Simulation summary

compound; theory; minimum W(ads)-W(surf) bond distance [angstrom]; nearest surface W distance from adsorbate C [angstrom]; nearest surface W distance from adsorbate H [angstrom]; nearest surface W distance from adsorbate F [angstrom]; nearest surface W distance from adsorbate O [angstrom]; W–C bond length in the adsorbate [angstrom]
WO(C₂H₅)F₃ adsorbed on the W(110) surface; rev-vdW-DF2; 2.60; 2.53; 2.00; 2.15; 2.08; 2.18